double perovskite La2ZnIrO6 (1 1 -3) surface, O termination above 3 O, from the bulk band edges / HSE06 / electron affinity χ 4.10 eV
monoclinic Sr5CaTe6 (1 3 1) surface (space group C2/m), Sr5CaTe6 termination above Sr5CaTe6, from the bulk band edges / r²SCAN+rVV10 / electron affinity χ 2.63 eV
MgV4O10·4H2O (space group P-1), (101) surface, ending in OH over H, from the bulk band edges / HSE06 / electron affinity χ 3.57 eV
tetragonal Bi3O2Se3 (1 0 1) surface (space group I4/mmm), Bi termination above O, Se and Bi, from the bulk band edges / r²SCAN+rVV10 / electron affinity χ 3.96 eV
trigonal aluminum thallium sulfate (01-12) surface (space group P-3m1), O termination above O, S, 2 O, O, TlAl, O and S, from the bulk band edges / r²SCAN / electron affinity χ 2.17 eV
reidite-type hafnium orthosilicate (1 0 1) surface, O termination above Si, O, O and HfO, from the bulk band edges / HSE06 / electron affinity χ 2.57 eV
tetragonal HgBeTe2 (1 0 1) surface (space group I-42d), half a layer of Hg termination above Te, from the bulk band edges / HSE06 / electron affinity χ 3.58 eV
SrAu2SnS4 (space group I222), (011) surface, ending in half a plane of Sr over S, from the bulk band edges / r²SCAN+rVV10 / electron affinity χ 3.47 eV
juangodoyite Na2Cu(CO3)2 (1 0 2) surface, NaO termination above O, from the bulk band edges / r²SCAN / electron affinity χ 4.50 eV
triclinic C24H24Cl6Cu2N4O8 (0 0 1) surface (space group P-1), H (out of CuO2H3) termination above C, N, H (out of CH), C (out of CCl), N, CH, C, C, C (out of CCl) and H, from the bulk band edges / HSE06 / electron affinity χ 3.07 eV
orthorhombic ZnNi4O5 (0 1 0) surface (space group Immm), ZnNi4O5 termination above ZnNi4O5, from the bulk band edges / r²SCAN+U / electron affinity χ 2.25 eV
triclinic RbCON4H (0 1 0) surface (space group P-1), Rb termination above O, from the bulk band edges / HSE06 / electron affinity χ -0.23 eV
C3H4KN7O (space group P21), (100) surface, ending in half a plane of N over N, K, half a plane of N and N, from the bulk band edges / HSE06 / electron affinity χ 1.21 eV
tetragonal SBN50 (1 0 0) surface (space group P4/mmm), half a layer of O termination above SrNb2O2, from the bulk band edges / HSE06 / electron affinity χ 5.32 eV
triclinic AgScCr2O8·2H2O (0 1 -1) surface (space group P-1), H termination above half a layer of Ag and OH, from the bulk band edges / HSE06 / electron affinity χ 4.13 eV
TaNbO5 (space group Cc), (20-1) surface, ending in half a plane of O over Nb and 2 O, from the bulk band edges / r²SCAN / electron affinity χ 5.71 eV